Calculated properties

IrNa2O3 (C2/m, #12) by AM05 => magnetic moment per atom 0.2 μ_B/atom
AlGdO3 perovskite by r2SCAN+rVV10 (remark: in its own antiferromagnetic order) => magnetic moment per atom 0.0 μ_B/atom